{"compound": "Nd3TaO7", "space_group": "C2221", "system": "(110) surface, ending in O over O and 2 O, from the bulk band edges", "method": "HSE06", "remark": "4f levels left out", "ionisation energy [eV]": 7.5}
{"compound": "Bi12SnO20(3 1 0)", "space_group": "I23, cubic", "system": "terminated by Bi (out of Bi2O4), with half a plane of O, O, 2 O, half a plane of O, BiO4 (out of Bi2O4) and Bi2O beneath, from the bulk band edges", "method": "r2SCAN", "ionisation energy [eV]": 5.3}
{"compound": "MnF5(0 2 1)", "space_group": "P21, monoclinic", "system": "terminated by F (out of MnF4), with half a plane of F, half a plane of F, Mn (out of MnF), half a plane of F and F beneath, from the bulk band edges", "method": "HSE06", "remark": "The electron affinity lies outside the usual range, so it may be wrong", "ionisation energy [eV]": 11.6}
{"compound": "ZnPdF5", "space_group": "C2/c", "system": "(11-1) surface, ending in Zn over 2 F, from the bulk band edges", "method": "r2SCAN", "ionisation energy [eV]": 8.1}
{"compound": "barium monouranate(0 1 0)", "space_group": "Pbcm, orthorhombic", "system": "Ba-terminated, with 2 O beneath, from the bulk band edges", "method": "HSE06", "ionisation energy [eV]": 5.0}
{"compound": "BaCoF4(1 1 0)", "space_group": "Cc, monoclinic", "system": "F-terminated, with Ba and F beneath, from the bulk band edges", "method": "HSE06", "ionisation energy [eV]": 5.5}
{"compound": "cadmium diarsenide(1 0 0)", "space_group": "I4122, tetragonal", "system": "As-terminated, with 2 Cd beneath, from the bulk band edges", "method": "r²SCAN+rVV10", "ionisation energy [eV]": 5.3}
{"compound": "CuTi2O2(PO4)2(1 0 -2)", "space_group": "P21/c, monoclinic", "system": "O-terminated, with O and Ti beneath, from the bulk band edges", "method": "HSE06", "ionisation energy [eV]": 8.5}